Calculated properties

Crystal	Space group	Method	Remark	Result
BaSr2Si3O9	R3m	DFT (PBEsol)	doubtful: two programs disagree under PBEsol	hole effective mass mh* harmonically averaged over directions 1.508 m0
SrGeOSe2	P212121	r2SCAN+rVV10	-	hole effective mass mh* harmonically averaged over directions 0.734 m0
Ag2Ga2GeO6	C2/m	r2SCAN meta-GGA	-	hole effective mass mh* harmonically averaged over directions 1.858 m0; modulus of rigidity (Hill average) 38.77 GPa; VRH Young's modulus 105.5 GPa; Poisson's ratio (Voigt–Reuss–Hill average) 0.361; longitudinal sound velocity vl (polycrystalline) 5.350 km s⁻¹; transverse sound velocity vt of the polycrystalline aggregate 2.495 km s⁻¹
ScGaAlP3	C222	HSE06 hybrid DFT	doubtful	hole effective mass mh* harmonically averaged over directions 0.688 m0
TiVO4	P21/m	r2SCAN meta-GGA	doubtful	hole effective mass mh* harmonically averaged over directions 5.856 m0
Mg2Sc2MnS6	C2/m	r2SCAN meta-GGA	doubtful	hole effective mass mh* harmonically averaged over directions 1.480 m0
CaHgBr2	R-3m	DFT (PBEsol)	-	hole effective mass mh* harmonically averaged over directions 1.687 m0; modulus of rigidity (Hill average) 4.49 GPa; VRH Young's modulus 11.33 GPa; C11 23.75 GPa; C12 5.64 GPa
InGa5Se2S4	Cm	DFT-LDA	-	hole effective mass mh* harmonically averaged over directions 0.337 m0